{"formula": "O3-CrKS2", "xc": "r²SCAN", "formation energy per atom [eV atom⁻¹]": -1.26}
{"formula": "AgAl4Au3Y2", "sg": "P-4m2, no. 115", "xc": "PBEsol with spin–orbit coupling", "electrical resistivity at 300 K [μΩ cm]": 21.0}
{"formula": "AsLaS", "sg": "Pnma, no. 62", "xc": "HSE06 with spin–orbit coupling", "intrinsic Seebeck coefficient along the c axis at 300 K [uV/K]": 25, "intrinsic Seebeck coefficient along the c axis at 600 K [uV/K]": 27, "intrinsic Seebeck coefficient along the c axis at 900 K [uV/K]": 22}
{"formula": "IKO4", "sg": "I4_1/a, no. 88", "case": "p-type carriers", "xc": "HSE06 with spin–orbit coupling", "remark": "The holes are so heavy that they may hop rather than move in bands, which the calculation assumes", "600 K Seebeck coefficient when doped to 1e+18 carriers per cubic centimeter [uV/K]": 903, "600 K Seebeck coefficient when doped to 1e+19 carriers per cubic centimeter [uV/K]": 705, "600 K Seebeck coefficient when doped to 1e+20 carriers per cubic centimeter [uV/K]": 506, "600 K Seebeck coefficient when doped to 1e+21 carriers per cubic centimeter [uV/K]": 308}
{"formula": "AgN2P", "sg": "I-42d, no. 122", "xc": "r²SCAN", "remark": "signs depend on the cell's orientation", "d14 [pC/N]": 2.0, "d36 [pC/N]": 2.5}
{"formula": "MnThTe3", "sg": "Cmcm", "xc": "r2SCAN+rVV10", "Mn RMS displacement per axis at 298 K [Å]": 0.138, "Th RMS displacement per axis at 298 K [Å]": 0.092, "Te RMS displacement per axis at 298 K [Å]": 0.096}
{"formula": "MgHgZn2S4", "sg": "I-42m", "xc": "r²SCAN", "shortest Zn–S bond length [Å]": 2.35, "shortest Mg–S bond length [Å]": 2.44, "shortest Hg–S bond length [Å]": 2.55}
{"formula": "Bi2MgO6Zr", "sg": "R3, no. 146", "case": "temperature: 300 K", "xc": "r²SCAN", "wavenumber below which modes carry 50% of the heat in a polycrystal with 100 nm grains [cm^-1]": 49, "wavenumber below which modes carry 90% of the heat in a polycrystal with 100 nm grains [cm^-1]": 200}